{"compound": "Pt5SiBi", "space_group": "P4/mmm, no. 123", "system": "Pt(Bi)^× center, 28-atom cell, from the pure elements", "method": "PBEsol", "E_form [eV]": 0.15}
{"compound": "YMn2Al5", "space_group": "I4/mmm, no. 139", "system": "V(Mn)^× center, 32-atom cell, from the pure elements", "method": "r2SCAN", "E_form [eV]": 1.40}
{"compound": "BaCdOPo", "space_group": "P63mc, no. 186", "system": "V(Po)^× center, 32-atom cell, from the pure elements", "method": "HSE06", "remark": "doubtful: it includes the strain energy of another functional's geometry", "E_form [eV]": 2.06}
{"compound": "In4As3Sb", "space_group": "P1, no. 1", "system": "As(Sb)^× center, 32-atom cell, from the pure elements", "method": "r2SCAN", "E_form [eV]": -0.31}
{"compound": "Ta8Cr", "space_group": "I4/mmm, no. 139", "system": "V(Ta)^× center (14-fold site), 27-atom cell, Ta-rich", "method": "PBEsol", "E_form [eV]": 3.76}
{"compound": "LaY4Se5", "space_group": "R-3m, no. 166", "system": "Se(i)^× center, 30-atom cell, from the pure elements", "method": "LDA", "remark": "doubtful: it includes the strain energy of another functional's geometry", "E_form [eV]": 0.34}
{"compound": "Al7As4Sb3", "space_group": "Imm2, no. 44", "system": "Al(As)^× center (site 2 of 2), 28-atom cell, from the pure elements", "method": "PBEsol", "remark": "doubtful", "E_form [eV]": 3.25}
{"compound": "Ba2SrV2O8", "space_group": "R-3m, no. 166", "system": "Sr(i)^× center, 26-atom cell, from the pure elements", "method": "HSE06", "remark": "doubtful: it includes the strain energy of another functional's geometry", "E_form [eV]": 4.63}
{"compound": "MgRh2Si", "space_group": "Cmcm, no. 63", "system": "V(Si)^× center, 24-atom cell, from the pure elements", "method": "HSE06", "remark": "doubtful: it includes the strain energy of another functional's geometry", "E_form [eV]": 3.81}
{"compound": "SrBi2SnO6", "space_group": "R3", "system": "neutral Bi vacancy (site 1 of 2), 30-atom cell, from the pure elements", "method": "MACE-MPA-0+D3(BJ) (machine-learned potential)", "E_form [eV]": 4.23}
{"compound": "BaAu6Si8", "space_group": "R-3, no. 148", "system": "Ne(i)^× center, 30-atom cell, from the pure elements", "method": "r2SCAN", "E_form [eV]": 2.86}
{"compound": "YScAgCu", "space_group": "P4mm, no. 99", "system": "V(Sc)^× center, 32-atom cell, from the pure elements", "method": "HSE06", "remark": "doubtful: it includes the strain energy of another functional's geometry", "E_form [eV]": 1.56}